First-principles data

Task: estimate the rev-vdW-DF2 result for an ordered monolayer of the sulfonic acid C10H5F17O3S (R-SO3H → RSO3* + H*, R = 1H,1H,2H,2H-perfluorodecyl, H* on a surface anion) on alpha-phase Al2O3 with a clean exposed (0001) plane (remark: this kind of calculation missed its lab check; at one density or more, a surface atom has sunk, which raises the work function, and another form may be as low).
Answer: coverage Γ of lowest E per molecule (tested at 2.04, 2.56 and 3.41) 2.04 molecules/nm²

Q: What does r²SCAN+rVV10 on rev-vdW-DF2 geometries give for an ordered monolayer of the phosphonic acid C18H39O3P (R-PO(OH)2 → RPO3H* + H*, R = octadecyl, H* on a surface anion) on bare (001) surface of the monoclinic polymorph of HfO2 (remark: this kind of calculation missed its lab check; at one density or more, protons moved, so the layer isn't quite the equation's product; at one density or more, includes a rearrangement of the surface)?
A: The packing density with the lower energy per molecule (2.53 vs. 3.79) is 2.53 molecules/nm².